With rMS-RPBEl, we obtain for the (100) surface of TiWCu (P4/nmm) (7.8 Å film) a density of states within about 0.2 eV of the Fermi energy of 0.952 states/eV per atom.
With DFT (PBEsol), we obtain for the (100) surface of Co5Cu2 (Immm) (4.9 Å film) a density of states within about 0.2 eV of the Fermi energy of 1.046 states/eV per atom and a largest single-site spin moment (m_max) of 1.925 μB.